Computed values

PBE gives a mercury telluride(100) slab (I-4m2) (t_film = 11.8 Å) (remark: doubtful: it includes the strain energy of another functional's geometry) a specific surface energy of 0.01 J m⁻². PET-OMAD-S (machine-learned potential) gives an ordered W0.5Mo0.5N(100) slab (Pnnm) (t_film = 7.4 Å) a specific surface energy of 2.12 J m⁻². PBE predicts that a zinc-blende gallium antimonide(110) slab (F-43m) (t_film = 17.6 Å) has an E_vac − E_CBM of 4.08 eV. Experiment gives it an electron affinity of 4.06 eV (single crystal, (110) face, photoelectric threshold minus gap). PBE+D3(BJ) predicts that ordered W0.5Mo0.5S2 (Cm) has a formation energy per atom of -0.98 eV per atom. PW91 gives a neutral As vacancy (site 2 of 5) in Ga3Al3As5Sb (P3m1) (48-atom cell, from the pure elements) (remark: doubtful: it includes the strain energy of another functional's geometry) a formation energy of 3.55 eV. LDA predicts that an ordered NiGe0.5Si0.5(001) slab (P21/m) (t_film = 5.8 Å) has an electron work function of 4.47 eV. r2SCAN predicts that Te incorporated on the Se sublattice (3-fold site) in lacunar spinel GaNb4Se8 (Te doping level: 3.12%) (remark: doubtful: the cells may differ in a second way, such as a distortion that only some of them made, so their differences needn't come from the stated change) has a density of states N(E) averaged over approximately EF ± 0.4 eV of 0.393 states/eV per atom. PBE predicts that F substituting for C in HfZrC2 (R-3m) (25% F) has a density of states N(E) averaged over approximately EF ± 0.4 eV of 0.384 states/eV per atom. r2SCAN predicts that β-iron monoboride (Pnma) (remark: doubtful: it includes the strain energy of another functional's geometry) has a formation energy per atom of -0.22 eV per atom. Experiment gives it a formation enthalpy of -17 kcal/mol (298 K). SevenNet-0 (machine-learned potential) predicts that HfZrMo2W2 (Imm2) has an average volume per atom of 18.5 Å³ per atom. PBEsol predicts that a HfFeSe(110) slab (F-43m) (t_film = 10.1 Å) (remark: doubtful) has a specific surface energy of 1.62 J m⁻². PBE gives a GdPt3(111) slab (Pm-3m) (t_film = 4.7 Å) a density of states N(E) averaged over approximately EF ± 0.2 eV of 1.057 states/eV per atom, a spin polarisation of the electronic states near the Fermi level of -1.48 % and a largest local spin magnetic moment μ_spin of 6.925 μ_B.